Computed values

DFT (r2SCAN) predicts that the P_N–Be_Ga complex in gallium nitride (charge 0, Cs symmetry, local vibrational mode: the 6th highest of 6, mostly of atoms other than the defect's Be, in a phonon gap) (remark: its lab check passed, but had no case like this) has a harmonic frequency ω of 366 cm^-1.
ωB97M-V/C-PCM//B3LYP-D4 predicts that Mo–O bond scission in MoO₂(OH)-OMoO₂OH, a molecular model of MoO₃, via acidic hydrolysis with H₃O⁺ in water (4 further explicit waters, etchant at 1 mol/L, hydrolysis) (remark: this method missed its lab check; the change with temperature is unreliable; the metal has fewer neighbors than in many solids, so may react far more easily than its film; the metal may hold too few waters; ωB97M-V's barriers on metals are below measured ones; forms with a further bridge, which can be much lower, were left out) has a log10 k (Eyring, per bond, k in s⁻¹, 80 °C, 1 M etchant) of 7.6 and a log10 k (Eyring, per bond, k in s⁻¹, 160 °C, 1 M etchant) of 6.5.
r2SCAN with HSE06 band edges predicts that C on Se's site in MgZn3Se4 (P-43m) (an ordered alloy) (remark: such peaks were too low in GaN) has an emission peak energy for radiative hole capture in charge state -2 of 1.51 eV.
hybrid DFT (HSE06) predicts that the Si_Ge–N_O complex in rutile germanium dioxide (charge 0, spin 1/2, about C2v symmetry, nucleus: O with 1 Si at 1.80 Å and 2 Ge at 1.89 to 1.93 Å, 2.58 Å from the atom with the most spin, mean of 4 alike) has an atomic p spin population ρ_p (PAW sphere) of 0.013 electrons.
DFT (r2SCAN) gives GaAlAs2 (P-4m2) with C on 1.56% of the As sites (3.4×10²⁰ cm⁻³) (ordered alloy, periodic array of neutral dopants, at the undoped r2SCAN lattice, no spin-orbit coupling) (remark: the same calculation in HSE06 missed its lab check) a shift of the absorption onset to higher energy on adding as many holes to the rigid bands of the undoped host of 0.169 eV, a Drude effective mass for an equal density of holes in the rigid bands of the undoped host of 0.467 m_e and an unscreened intraband plasma energy ħω_p of the dopant-free host with the Fermi level rigidly shifted to the same hole density of 1.00 eV.
transition-state theory on HSE06-D3(BJ)//r2SCAN+rVV10 with a ωB97M-V cluster correction predicts that the reaction Si-H* + Si3H8 → Si-SiH2(SiH3)* + SiH4 (ligand exchange on a hydrogen-ended surface) on H-terminated Si(100)-(2×1) with one H per dimer atom (1.18 nm² cell) (remark: not checked against measurements) has a base-10 logarithm of the forward reaction rate constant (s⁻¹) from the adsorbed complex at 300 °C of -10.1 and a base-10 logarithm of the forward reaction rate constant (s⁻¹) from the adsorbed complex at 400 °C of -6.9.
r2SCAN+rVV10 predicts that an S vacancy complexed with NH near the amorphous HfO₂/monolayer WS₂ interface (1.5 Å into the monolayer WS2 from interface 1) (remark: one site in one model; the passivant doesn't stay bonded at the defect; this method missed its lab check) has a length of the O-H bond, charge 0 of 0.994 Å, a ν̃_harm(O-H), charge state 0 of 3138 cm^-1 and a harmonic O-D stretch wavenumber at charge state 0 of 2284 cm^-1.
RPBE//r2SCAN+rVV10 gives fluorinated anatase TiO2(001), with 4.7 terminal F per nm², after adsorbing 3.1 HF per nm² (1.28 nm² cell) (remark: a rebuilt layer, which a real surface needn't reach) an E_vac(modified) − E_vac(unmodified), each relative to the potential deep in the slab of -0.57 eV.
ωB97M-V/SMD//B3LYP-D4 predicts that OH⁻ attack on a Zr(OH)₂F-OZr(OH)₃ cluster representing ZrO₂ with Zr–O bond rupture in aqueous medium (3 further explicit waters, etchant at 1 mol/L, hydrolysis) (remark: this method missed its lab check; the change with temperature is unreliable; the metal has fewer neighbors than in many solids, so may react far more easily than its film; the metal may hold too few waters; ωB97M-V's barriers on metals are below measured ones; forms with a further bridge, which can be much lower, were left out) has a log10 k (Eyring, per bond, k in s⁻¹, 80 °C, 1 M etchant) of 5.0.
DD-PBE0 on HSE06 geometries predicts that the V_O–Ca_Hf complex in monoclinic hafnium oxide (P2₁/c, monoclinic) (charge +1, spin 1/2, on the O site with 3 Hf at a mean 2.08 Å, about C1 symmetry, nucleus: Hf with 7 O at 2.02 to 2.24 Å, 2.12 Å from the atom with the most spin) (remark: this charge is never the stable one; the isotropic part lacks core polarization) has an isotropic hyperfine coupling constant of ¹⁷⁷Hf of -17.9 MHz and an axial part (A∥ − A_iso)/2 of the ¹⁷⁷Hf hyperfine tensor of -0.58 MHz.
CCSD(T)//ωB97X-D3(BJ) predicts that the gas-phase protolysis SiCl(CH3)3 + CH3C(O)OH → Si(CH3)3(OC(CH3)(O)) + HCl has a Δ_rH(298 K) of 2.4 kJ/mol.
DFT (r2SCAN) gives an O atom (bonded to 3 In and 1 Zn; to 3 In and 2 Zn without the defect; 3.13 Å from the defect) at an O vacancy (charge 0; the missing O was bonded to 2 In and 2 Zn; nearest metals Zn at 2.1 Å, Zn at 2.2 Å, In at 2.3 Å, In at 2.6 Å and Zn at 3.3 Å) in a-In-Zn-O (cation ratio In:Zn = 1:2) (remark: such values missed their lab check; a learned potential made the glass) a C_Q(¹⁷O) of -1.47 MHz and an electric-field-gradient (EFG) asymmetry η of 0.49.
r2SCAN molecular dynamics gives the recoil ejection of Br from the surface of bare amorphous InGaZnO₄ plus 0.9 HBr/nm² (kick along the outward normal to the Br atom, which has 2 Br-Zn bonds to the surface and is outermost, 1.16 nm² cell at 0 K, one trajectory after a recoil of 4.507 eV) (remark: the fragment may still share charge with the slab where its flight was stopped; a learned potential made the glass) an atomic-sphere magnetic moment of the Br at t = 16.3 fs of 0.00 μ_B, an atomic-sphere magnetic moment of the Br at t = 34.3 fs of 0.00 μ_B, an atomic-sphere magnetic moment of the Br at t = 53.8 fs of 0.00 μ_B, an atomic-sphere magnetic moment of the Br at t = 77.8 fs of 0.00 μ_B and an atomic-sphere magnetic moment of the Br at t = 107.8 fs of 0.24 μ_B.
harmonic transition-state theory on optB88-vdW//rev-vdW-DF2 gives HI* → H* + I* on CO-precovered Ir(111) (7.8 CO/nm²) (1.03 nm² cell) (remark: the same calculation in rev-vdW-DF2 missed its lab check on clean surfaces' barriers; the layer rearranges into a higher form than its reference, and a lower one may exist; the saddle is mainly another motion than the bond's breaking) a log10 of the backward rate constant in site⁻¹ s⁻¹ at 300 °C and unit coverages of -0.6.
r2SCAN+rVV10 predicts that zinc blende ZnS doped with 33.3% Mg on the cation sites (stress-free, one quasi-random Zn32Mg16S48 cell) has a Q_Bader(Zn), mean of 0.97 e, a Q_Bader(Mg), mean of 1.67 e and a Q_Bader(S), mean of -1.20 e.
ωB97M-V/SMD//B3LYP-D4 predicts that the solution-phase reaction HOCl + GeH(OH)₂(GeH₃) → HCl + GeH(OH)₂(OGeH₃) (solvent: water) (undissociated molecules at 1 mol/L in pure water, no explicit solvent) (remark: checked against only a few measurements) has a free energy of reaction ΔG_r (T = 25 °C) of -289.0 kJ/mol and an electronic energy of reaction of -292.7 kJ/mol.